r²SCAN with spin-orbit coupling gives defect chalcopyrite zinc indium telluride a single-axis share of the spin texture at the conduction band minimum in r²SCAN of 50 %, an overall uniaxial spin fraction at the conduction band minimum in r²SCAN of 50 % and a valley splitting at the valence band maximum (r2SCAN) of 0.000 meV.
r²SCAN with spin-orbit coupling predicts that TlBiSe₂ (thallium bismuth selenide) (space group P3m1) has a single-axis share of the spin texture at the conduction band minimum in r²SCAN of 50 %, a CB-edge spin splitting Δ_c from r2SCAN of 78 meV, a fraction of the valence-band-edge spin texture along a single axis (r2SCAN) of 50 %, a r²SCAN spin-splitting energy ΔE at the VBM of 69 meV and a r2SCAN Rashba coefficient α_R at the CBM of 1.83 eV Å.